Simulation summary

| crystal | case | method | remark | shortest bond length Hf-O [Å] | longest bond length Hf-O [Å] | bond length Hf-N (to the adsorbate) [Å] |
|---|---|---|---|---|---|---|
| hydroxylated monoclinic HfO2(001), with 7.6 bridging OH per nm² | surface Hf atom (bonded to 6 O, and to N of the adsorbate; 1.0 Å below the adsorbate-free surface's top heavy atom; one of 2 alike) beside the adsorbed product of the step O-H* + ZrCp(NMe2)3 → O-Zr(C5H5)(NMe2)2* + HNMe2, coverage 0.95 per nm² | r²SCAN+rVV10 | the product may have lower forms | 2.00 | 2.48 | 2.47 |